When Al2InSb3 (1 0 0) (C2) (slab thickness = 6.7 Å) is calculated with DFT (PBEsol), the ionization energy is 4.8 eV.
When the (11-20) surface of MgTiN2 (R-3m) (7.5 Å film) is calculated with r2SCAN meta-GGA, the ionization energy is 4.2 eV.
When Cl on the I site in a sheet of ordered AuBr0.5I0.5 (1 of 9 replaced) is calculated with HISS (remark: doubtful), the ionization energy is 5.8 eV.
We ran r2SCAN meta-GGA on ordered In0.5Al0.5S (0 1 0) (Ima2) (slab thickness = 18.0 Å) and found that its ionization energy is 5.2 eV.
We ran r2SCAN meta-GGA on half-Heusler MgLiN (1 1 0) (slab thickness = 5.3 Å) and found that its ionization energy is 4.0 eV.
When ordered Cd0.5Zn0.5S0.75Se0.25 (11-20) (R3m) (slab thickness = 10.0 Å) is calculated with HISS, the ionization energy is 6.8 eV.
When Tl5F3Br2 (0 1 0) (C2/m) (slab thickness = 6.4 Å) is calculated with r2SCAN meta-GGA, the ionization energy is 5.5 eV.
When a free-standing 2D crystal of Ge2SnF8 is calculated with DFT (PBEsol), the ionization energy is 7.1 eV.
When a sheet of SiSbTe3 (R-3) (2 layers) is calculated with optPBE-vdW, the ionization energy is 5.1 eV.
We ran r2SCAN+rVV10 on TiSi2C3 (11-20) (P3m1) (slab thickness = 9.4 Å) and found that its ionization energy is 4.8 eV.
We ran MS-B86bl on the (100) surface of In2AlAsSb2 (I-4m2) (6.6 Å film) and found that its ionization energy is 4.7 eV.
We ran PBEsol+D3(BJ) on the (100) surface of Cs2HgClBr3 (Immm) (13.6 Å film) and found that its ionization energy is 5.3 eV.